First-principles data

Compound & Case & Theory & Remark & Result \\
\hline
the reaction N2O* → NO* + N* on Ru(0001) precovered with 1.3 cod per nm² & 1.59 nm² cell, cod: 1,5-cyclooctadiene & r2SCAN+rVV10//rev-vdW-DF2 & the same calculation in rev-vdW-DF2 missed its lab check on clean surfaces' barriers; the clean surface's value is doubtful; the clean surface's cell may differ in width & energy of the transition state less that on the clean surface, both relative to the gas -0.12 eV \\
pristine Rh(111) & ordered monolayer of the thiol C12H10S (R-SH → RS* + ½ H2, R = biphenyl-4-yl), 4.02 molecules per square nanometre, with 2 in the computational cell & rev-vdW-DF2 & not checked against measurements & reaction energy per molecule (from the uncoated surface and the gas, negative if favourable) -2.55 eV; reaction energy per area (from the uncoated surface and the gas, negative if favourable) -10.3 eV/nm²; work function of the uncoated surface 5.45 eV \\
a-SiO$_{2}$ (4.1 OH/nm²) & reaction O-H* + O-Pd(acac)* → (O)2Pd* + Hacac (later ligand exchange; following O-H* + Pd(acac)2 → O-Pd(acac)* + Hacac; the grafted Pd is bonded to one O and one OH of the surface), 1.45 nm² supercell & transition-state theory on RPBE//r2SCAN+rVV10 & r2SCAN+rVV10 missed its lab check on barriers; may be largely strain; one patch of a glass that a learned potential made; the products lie above the transition state & log10 of the rate constant of crossing the barrier in s⁻¹ (from the start of the path, 100 °C) -2.2; log10 of the rate constant of crossing the barrier in s⁻¹ (from the start of the path, 200 °C) 0.9; log10 of the rate constant of crossing the barrier in s⁻¹ (from the start of the path, 300 °C) 3.0; log10 of the rate constant of crossing the barrier in s⁻¹ (from the start of the path, 400 °C) 4.4 \\
zircon-type HfSiO$_{4}$ & gold substituting for hafnium & HSE06 hybrid DFT & - & emission width at 300 K (electron capture at charge -1) 0.81 eV \\
bilayer of H-MoSTe (S-Mo-Te from the bottom) in AbA BcB stacking & stacking listed bottom to top, anions in uppercase & DFT-LDA & not checked against measurements; rough, as the gap is nearly or fully closed & interlayer spacing between the facing atomic planes 3.013 Å; electrostatic potential step (vacuum above minus below) 2433.3 mV; interlayer shear mode of rigid layers 23.6 cm-1; interlayer breathing mode of rigid layers 32.5 cm-1 \\
vapor-phase conversion of WF$_{6}$ and In(CH$_{3}$)$_{3}$ into W(CH$_{3}$)F$_{5}$ and In(CH$_{3}$)$_{2}$F by exchange of ligands & - & transition-state theory with Eckart tunneling on PW6B95-D3(BJ)//ωB97X-D3(BJ) (ωB97X-V for some structures) & not checked against measurements & log10 of the rate constant in cm³ molecule⁻¹ s⁻¹ (100 °C, high-pressure limit) -22.2; log10 of the rate constant in cm³ molecule⁻¹ s⁻¹ (200 °C, high-pressure limit) -20.7; log10 of the rate constant in cm³ molecule⁻¹ s⁻¹ (300 °C, high-pressure limit) -19.8; log10 of the rate constant in cm³ molecule⁻¹ s⁻¹ (400 °C, high-pressure limit) -19.1 \\
amorphous In-Zn-O with In:Zn = 1:5 & Zn atom (bonded to 4 O; 3.97 Å from the defect) at an O vacancy (charge 0; the missing O was bonded to 1 In and 3 Zn; nearest metals Zn at 1.3 Å, Zn at 1.5 Å, Zn at 2.1 Å, In at 2.6 Å and In at 3.4 Å) & r2SCAN meta-GGA & such values missed their lab check; a learned potential made the glass; includes a lasting rearrangement of the glass & quadrupole coupling C_Q of ⁶⁷Zn 23.5 MHz; field-gradient asymmetry η 0.43 \\
Ta replacing Si at the (131) twin boundary of C54-type TiSi$_{2}$ & solute coverage 1.37 nm⁻², axes a < b < c & r2SCAN + Landauer transport & this method missed its lab check on pure metals' clean boundaries; may not be converged & specific resistance added to the clean boundary's -0.030 fΩ m²; specific resistance 1.91 fΩ m²; mean electron reflection probability 54.4 %; Landauer conductance per area 0.2843 ×10¹⁵ S/m² \\